[GAM] CaFAt, Ca-site Na in a sheet, 1 out of 8 (remark: doubtful): electron work function = 5.59 eV
[HSE06] Sc4N2Se3 in C2/m, no. 12, (010)-oriented surface, 3.7 Å thick: computed band gap Eg = 3.54 eV